Compound & Symmetry & Method & Fraction of d character at the top of the valence band in PBEsol+U+V [%] & Average U value from linear response theory [eV] & Linear-response inter-site V averaged over the ligands [eV] \\
\hline
rhombohedral CaMnC2O6 & R-3, No. 148 & PBEsol+U+V & 14 & 6.90 & 1.03 \\